Calculated properties

At the hybrid DFT (HSE06) level, interstitial Mo in zinc-blende ZnSe [F-43m] shows a nearest-neighbour Mo–Se distance, charge state +3 of 2.73 Å, a nearest-neighbour Mo–Zn distance, charge state +2 of 2.62 Å, a nearest-neighbour Mo–Zn distance, charge state +1 of 2.59 Å and a nearest-neighbour Mo–Zn distance, charge state 0 of 2.58 Å.